DFT results

zincblende aluminum arsenide, beryllium incorporated on the aluminum sublattice, q = -1, point group Td; RPBE at r2SCAN's lattice; ⟨d(Be–As)⟩ (defect Be, 4 neighbors, 64-site cell, 1 k-point) 2.291 Å